## Ni3Cu3Sn2 (Pmm2), -1% uniaxial strain along [001]
PBE results
average DOS within approximately ±0.2 eV of the Fermi level: 0.508 states/eV per atom